First-principles data

With PBE, we obtain for ordered Zr0.25Ti0.75O2 (space group Cmmm) (+4.5% shear strain between [100] and [010]) an orientationally averaged effective hole mass (harmonic average) of 3.567 mₑ. With r2SCAN+rVV10, we obtain for Ge2SbSe2I3 (space group Cmcm) an orientationally averaged effective hole mass (harmonic average) of 1.362 mₑ. With PBE, we obtain for ordered BaCl0.4Br1.6 (space group P4/n) (remark: doubtful) an orientationally averaged effective hole mass (harmonic average) of 1.603 mₑ. With MS2, we obtain for In2Ge2O7 (space group Fd-3m) an orientationally averaged effective hole mass (harmonic average) of 1.770 mₑ. With PBEsol, we obtain for pre-perovskite PbTiO3 (space group I4/m) an orientationally averaged effective hole mass (harmonic average) of 1.143 mₑ. With vdW-DF, we obtain for GeF2 (space group Pnma) (remark: doubtful) an orientationally averaged effective hole mass (harmonic average) of 7.135 mₑ. Calculations on ordered PbHf0.5Ti0.5O3 (space group R3m) with PBE yield an orientationally averaged effective hole mass (harmonic average) of 0.644 mₑ. With PBE+D3, we obtain for ordered Ga0.8In0.2N (space group R-3m) (+1% biaxial strain in the (0001) plane) an orientationally averaged effective hole mass (harmonic average) of 0.629 mₑ. Calculations on cubic HfO2 (space group Fm-3m) with PBE yield an orientationally averaged effective hole mass (harmonic average) of 0.713 mₑ. With PBEsol, we obtain for TiSiO4 (space group F-43m) (remark: doubtful) an orientationally averaged effective hole mass (harmonic average) of 1.635 mₑ. With PBE, we obtain for ordered Ge1.5Sn1.5N4 (space group P-6) (remark: doubtful) an orientationally averaged effective hole mass (harmonic average) of 1.918 mₑ. Calculations on Pb2Hg3S4Se (space group Imm2) with PBEsol (remark: doubtful) yield an orientationally averaged effective hole mass (harmonic average) of 0.483 mₑ.